1. TiZrBa₂O₆ (P4mm), neutral O vacancy (next to 2 Zr), 30-atom supercell: DFT-PBEsol average outward relaxation of the first-neighbor shell around the defect 0.034 Å, largest displacement of a host atom 0.068 Å
2. MoW₆N₇ (Cm), neutral N vacancy (site 5 of 7), 42-atom supercell: DFT-PBE average outward relaxation of the first-neighbor shell around the defect -0.038 Å, largest displacement of a host atom 0.111 Å
3. tetragonal SnBaF₄, neutral Sn vacancy, 24-atom supercell: r2SCAN+D3(BJ) average outward relaxation of the first-neighbor shell around the defect 0.132 Å, largest displacement of a host atom 2.194 Å
4. 6H-ZnS (P6₃mc), neutral Zn vacancy (site 3 of 3), 36-atom supercell: DFT (LDA) average outward relaxation of the first-neighbor shell around the defect -0.101 Å, largest displacement of a host atom 0.122 Å
5. GaGe₂SbTe₅ (P3m1), neutral Ga-on-Ge antisite defect (site 1 of 2), 36-atom supercell: rev-vdW-DF2 average outward relaxation of the first-neighbor shell around the defect -0.019 Å, largest displacement of a host atom 0.041 Å
6. AlSb (P3m1), neutral Al vacancy, 36-atom supercell at +0.8% (0001) epitaxial strain: DFT-PBEsol average outward relaxation of the first-neighbor shell around the defect -0.261 Å, largest displacement of a host atom 0.359 Å
7. wurtzite ZnTe (P63mc), neutral Zn vacancy, 36-atom cell: DFT-PBEsol average outward relaxation of the first-neighbor shell around the defect -0.181 Å, largest displacement of a host atom 0.229 Å
8. AlInN₂ (P3m1), neutral In vacancy (site 1 of 3), 36-atom supercell: DFT-PBE average outward relaxation of the first-neighbor shell around the defect 0.100 Å, largest displacement of a host atom 0.123 Å
9. Ti₂HfGeO₈ (C222), neutral O vacancy (next to 1 Ge, 1 Hf and 1 Ti), 36-atom supercell: DFT-PBEsol average outward relaxation of the first-neighbor shell around the defect 0.043 Å, largest displacement of a host atom 0.495 Å
10. TaZr₂C (P6₃/mmc), neutral C vacancy, 32-atom supercell: DFT (r2SCAN) average outward relaxation of the first-neighbor shell around the defect 0.059 Å, largest displacement of a host atom 0.112 Å
11. Hf₂CrCN₂ (P3m1), neutral C-on-N antisite defect (next to 6 Hf), 24-atom supercell: DFT-PBEsol average outward relaxation of the first-neighbor shell around the defect -0.018 Å, largest displacement of a host atom 0.025 Å
12. GaAlN₂ (R3̄m), neutral N vacancy, 28-atom supercell: DFT-PBE average outward relaxation of the first-neighbor shell around the defect 0.004 Å, largest displacement of a host atom 0.125 Å
13. NiCoSi₂ (Pmn2₁), neutral Si vacancy (site 2 of 2), -1.5% biaxial strain in the (100) plane of the ordered structure, 32-atom supercell: DFT-PBEsol average outward relaxation of the first-neighbor shell around the defect -0.018 Å, largest displacement of a host atom 0.106 Å
14. Sc3C2F (P-3m1), neutral F vacancy, 24-atom cell: DFT (r2SCAN) average outward relaxation of the first-neighbor shell around the defect 0.006 Å, largest displacement of a host atom 0.014 Å
15. Y₃Si₂I (P3̄m1), neutral Si vacancy, 24-atom supercell: DFT-PBEsol average outward relaxation of the first-neighbor shell around the defect 0.011 Å, largest displacement of a host atom 0.064 Å
16. SnSiO₄ (C222₁), neutral Si vacancy, 24-atom supercell: DFT-PBE average outward relaxation of the first-neighbor shell around the defect -0.270 Å, largest displacement of a host atom 0.767 Å